| crystal | space group | functional | remark | result |
|---|---|---|---|---|
| YIn3AlN5 | R3m | SevenNet-0 (machine-learned potential) | - | volume 15.6 Å³ per atom |
| Pt3RuNi4 | Pmm2, #25 | r2SCAN | doubtful | formation energy 0.00 eV per atom |